{"formula": "Pt9ZnIn2", "sg": "P4/mmm", "case": "neutral point defect In_{Pt} (site 3 of 4), 24-atom cell, from the pure elements", "xc": "r2SCAN", "formation energy [eV]": -0.05}
{"formula": "NiCu2Si", "sg": "I-4m2", "case": "neutral point defect v_{Cu} (site 2 of 2), 32-atom cell, from the pure elements", "xc": "HSE06", "remark": "doubtful: it includes the strain energy of another functional's geometry", "formation energy [eV]": 0.60}
{"formula": "TiMo2NbC4", "sg": "P-1", "case": "neutral point defect Nb_{Mo}, 32-atom cell, from the pure elements", "xc": "HSE06", "remark": "doubtful: it includes the strain energy of another functional's geometry", "formation energy [eV]": -1.46}
{"formula": "Sc3C2", "sg": "P-3m1", "case": "neutral point defect v_{C}, 35-atom cell, C-rich", "xc": "PBEsol", "formation energy [eV]": 0.56}
{"formula": "HgZn3Te4", "sg": "Pmm2", "case": "neutral point defect Te_{i}, 32-atom cell, from the pure elements", "xc": "SOGGA", "remark": "doubtful: it includes the strain energy of another functional's geometry", "formation energy [eV]": 1.78}
{"formula": "K2CaSn2S4", "sg": "C2/m", "case": "neutral point defect v_{S} (5-fold site), 27-atom cell, from the pure elements", "xc": "LDA", "remark": "doubtful: it includes the strain energy of another functional's geometry", "formation energy [eV]": 2.90}
{"formula": "LaYNiCu", "sg": "Amm2", "case": "neutral point defect v_{Y}, 24-atom cell, from the pure elements", "xc": "HSE06", "remark": "doubtful: it includes the strain energy of another functional's geometry", "formation energy [eV]": 2.28}
{"formula": "Zr6PtIn", "sg": "Pm-3", "case": "neutral point defect v_{In}, 32-atom cell, from the pure elements", "xc": "OFR2", "remark": "doubtful: it includes the strain energy of another functional's geometry", "formation energy [eV]": 3.92}
{"formula": "Cu2FeSiSe4", "sg": "Fmm2", "case": "neutral point defect Cu_{Fe}, 32-atom cell, from the pure elements", "xc": "PET-OMat-S (machine-learned potential)", "formation energy [eV]": -0.61}
{"formula": "BaFeCoP2", "sg": "I-4m2", "case": "neutral Co-on-Fe antisite, 25-atom cell, from the pure elements", "xc": "TM", "remark": "doubtful: it includes the strain energy of another functional's geometry", "formation energy [eV]": 0.03}
{"formula": "Rb2ThCl2I4", "sg": "C2/m", "case": "neutral point defect O_{i}, 36-atom cell, from the pure elements", "xc": "HSE06", "formation energy [eV]": -0.82}
{"formula": "Mg2Pb5Se7", "sg": "P-1", "case": "neutral Se vacancy (site 1 of 4), 28-atom cell, from the pure elements", "xc": "optB88-vdW", "remark": "doubtful: it includes the strain energy of another functional's geometry", "formation energy [eV]": 2.57}
{"formula": "SrMoNiP2", "sg": "I-4m2", "case": "neutral point defect v_{P}, 25-atom cell, from the pure elements", "xc": "PBEsol", "formation energy [eV]": 3.74}
{"formula": "Au3Ag3In2", "sg": "P3m1", "case": "neutral Ag-on-In antisite (next to 3 Ag and 6 In), 32-atom cell, from the pure elements", "xc": "optB88-vdW", "remark": "doubtful: it includes the strain energy of another functional's geometry", "formation energy [eV]": -0.63}
{"formula": "W3Se2Te4", "sg": "P-6m2", "case": "neutral point defect v_{Te} (site 1 of 2), 36-atom cell, from the pure elements", "xc": "r2SCAN+rVV10", "formation energy [eV]": 2.51}
{"formula": "Mg3Cd3S4Te2", "sg": "P3m1", "case": "neutral point defect v_{Cd} (next to 1 S and 3 Te), 48-atom cell, from the pure elements", "xc": "PBEsol+D3(BJ)", "remark": "doubtful: it includes the strain energy of another functional's geometry", "formation energy [eV]": 1.95}
{"formula": "In3P2As", "sg": "Pmm2", "case": "neutral point defect In_{As}, 24-atom cell, from the pure elements", "xc": "PET-OMat-S (machine-learned potential)", "formation energy [eV]": 2.09}
{"formula": "RuCo2NiAl4", "sg": "P4/mmm", "case": "neutral point defect N_{i}, 32-atom cell, from the pure elements", "xc": "OFR2", "remark": "doubtful: it includes the strain energy of another functional's geometry", "formation energy [eV]": 1.11}
{"formula": "MgSc2InN", "sg": "P4/mmm", "case": "neutral point defect In_{Sc}, 30-atom cell, from the pure elements", "xc": "PBEsol", "formation energy [eV]": 2.87}
{"formula": "Sb3AsS6", "case": "neutral point defect As_{Sb} (3-fold site) in a sheet, 40-atom cell, from the pure elements", "xc": "r2SCAN", "remark": "doubtful: it includes the strain energy of another functional's geometry", "formation energy [eV]": 0.34}
{"formula": "Sn4Ge11Si", "sg": "P3m1", "case": "neutral point defect v_{Ge} (site 9 of 11), 48-atom cell, from the pure elements", "xc": "PBEsol", "remark": "doubtful: a label or description may not fit the structure that was computed", "formation energy [eV]": 0.99}
{"formula": "TaWGeSi3", "sg": "P4mm", "case": "neutral point defect v_{Si} (next to 1 Ge, 4 Si, 1 Ta and 4 W), 24-atom cell, from the pure elements", "xc": "TM", "remark": "doubtful: it includes the strain energy of another functional's geometry", "formation energy [eV]": 3.69}
{"formula": "V6WMo", "sg": "P4/mmm", "case": "neutral point defect Va_{V} (site 3 of 3), 32-atom cell, from the pure elements", "xc": "r2SCAN+SOC", "remark": "doubtful: it includes the strain energy of another functional's geometry", "formation energy [eV]": 2.97}
{"formula": "Ba2ScPd4Sn3", "sg": "P-4m2", "case": "neutral Sn vacancy (4-fold site), 30-atom cell, from the pure elements", "xc": "PBEsol", "formation energy [eV]": 3.25}